{"compound": "VTiTa₃C₅", "space_group": "R3m, rhombohedral", "method": "r2SCAN+SOC", "density of states within about 0.4 eV of the Fermi level [states/eV per atom]": 0.344}
{"compound": "V₃TiC₂P₂", "space_group": "P3m1, trigonal", "system": "neutral vanadium vacancy (site 2 of 3), 32-atom supercell", "method": "r2SCAN+D3(BJ)", "density of states within about 0.4 eV of the Fermi level [states/eV per atom]": 0.389}
{"compound": "A15 PdV₃", "space_group": "Pm-3n, cubic", "system": "silicon atom occupying a vanadium lattice site, sublattice concentration 1/24", "method": "HSEsol", "density of states within about 0.4 eV of the Fermi level [states/eV per atom]": 0.782}
{"compound": "W₅Ti₂C₃N₄", "space_group": "P3m1, trigonal", "method": "GGA-PBEsol", "density of states within about 0.4 eV of the Fermi level [states/eV per atom]": 0.374}
{"compound": "SnGe11", "space_group": "R3", "system": "Sb substituting for Sn, 1 in 4", "method": "r²SCAN", "density of states within about 0.4 eV of the Fermi level [states/eV per atom]": 0.159}
{"compound": "CuBaSi", "space_group": "P2₁3, cubic", "system": "yttrium atom occupying a barium lattice site, sublattice concentration 1/8", "method": "r²SCAN", "density of states within about 0.4 eV of the Fermi level [states/eV per atom]": 0.492}
{"compound": "L12 Al₃Ti", "space_group": "Pm-3m, cubic", "method": "LDA", "density of states within about 0.4 eV of the Fermi level [states/eV per atom]": 0.562}
{"compound": "Ge2SiC", "space_group": "R3m", "method": "MS2", "density of states within about 0.4 eV of the Fermi level [states/eV per atom]": 0.096}
{"compound": "Fe₂Yb", "space_group": "P6₃/mmc, hexagonal", "system": "cobalt atom occupying an iron lattice site (site 1 of 2), x_Co = 4.17%", "method": "PBEsol+SOC", "remark": "4f moments left out", "density of states within about 0.4 eV of the Fermi level [states/eV per atom]": 1.219, "net spin moment of the cell [μB]": 40.67, "largest spin moment on one atom [μB]": 1.839, "largest orbital moment on one atom, in size [μB]": 0.070}
{"compound": "NbVIr2", "space_group": "P4/mmm", "method": "SCAN", "density of states within about 0.4 eV of the Fermi level [states/eV per atom]": 0.944}
{"compound": "PtLaSb", "space_group": "P6₃mc, hexagonal", "system": "neutral lanthanum vacancy, 24-atom supercell", "method": "OFR2", "remark": "doubtful: the cell isn't fully relaxed", "density of states within about 0.4 eV of the Fermi level [states/eV per atom]": 0.485}
{"compound": "AlZn₃Sc₄", "space_group": "R-3m, rhombohedral", "system": "neutral zinc-on-scandium antisite (8-fold site), 32-atom supercell", "method": "HSE03", "density of states within about 0.4 eV of the Fermi level [states/eV per atom]": 0.559}
{"compound": "Ti5Ge3", "space_group": "P63/mcm", "system": "Si substituting for Ge, 1 in 12", "method": "TPSS", "density of states within about 0.4 eV of the Fermi level [states/eV per atom]": 0.737}
{"compound": "HfSTe", "system": "bromine atom occupying a sulfur lattice site in a sheet, x_Br = 25%", "method": "LDA", "density of states within about 0.4 eV of the Fermi level [states/eV per atom]": 0.361}
{"compound": "Ni₂CoSi₆", "space_group": "C2/m, monoclinic", "system": "arsenic atom occupying a silicon lattice site (4-fold site), sublattice concentration 1/24", "method": "GGA-PBEsol", "remark": "doubtful: the k-mesh, or the interpolation on it, may be too coarse", "density of states within about 0.4 eV of the Fermi level [states/eV per atom]": 0.219}
{"compound": "Ga₄Zn₇Ag", "space_group": "P-3m1, trigonal", "system": "magnesium atom occupying a silver lattice site, sublattice concentration 1/4", "method": "GGA-PBEsol", "density of states within about 0.4 eV of the Fermi level [states/eV per atom]": 0.273}
{"compound": "Ga₂Zn₂Pt₂Mg", "space_group": "R-3m, rhombohedral", "system": "aluminum atom occupying a platinum lattice site, sublattice concentration 1/8", "method": "r2SCAN+rVV10", "density of states within about 0.4 eV of the Fermi level [states/eV per atom]": 0.270}
{"compound": "Ga₂Co₃Mn", "space_group": "Cmmm, orthorhombic", "method": "r2SCAN+rVV10", "density of states within about 0.4 eV of the Fermi level [states/eV per atom]": 0.677, "spin polarisation near the Fermi level [%]": -6.77, "largest spin moment on one atom [μB]": 3.354}
{"compound": "Sn₂Nb₂ZrHf", "space_group": "I4mm, tetragonal", "system": "neutral hafnium vacancy, 30-atom supercell", "method": "HSE06", "density of states within about 0.4 eV of the Fermi level [states/eV per atom]": 0.549}
{"compound": "Sr2IrNiO6", "space_group": "I4/m", "system": "La substituting for Sr, 1 in 8", "method": "GGA-PBEsol", "remark": "doubtful: the moment doesn't fit the electron count, so bands are partly filled on this k-mesh", "density of states within about 0.4 eV of the Fermi level [states/eV per atom]": 0.490, "spin polarisation near the Fermi level [%]": -22.78, "net spin moment of the cell [μB]": 18.69, "largest spin moment on one atom [μB]": 1.656}
{"compound": "Al₃Au₈La₃", "space_group": "P-1, triclinic", "system": "neutral gold vacancy (site 1 of 4), 28-atom supercell", "method": "r²SCAN", "density of states within about 0.4 eV of the Fermi level [states/eV per atom]": 0.514}
{"compound": "Al₃Pt₅", "space_group": "Pbam, orthorhombic", "system": "thallium atom occupying an aluminum lattice site (next to 2 Al and 10 Pt), sublattice concentration 1/12", "method": "r2SCAN+rVV10", "density of states within about 0.4 eV of the Fermi level [states/eV per atom]": 0.273}
{"compound": "ScZrP2", "space_group": "R-3m", "system": "neutral Sc vacancy, 52-atom cell", "method": "GGA-PBEsol", "density of states within about 0.4 eV of the Fermi level [states/eV per atom]": 0.322}
{"compound": "Cu2SiTe4", "space_group": "I-42m", "system": "I substituting for Te, 12.5% I", "method": "MS-PBEl", "density of states within about 0.4 eV of the Fermi level [states/eV per atom]": 0.577}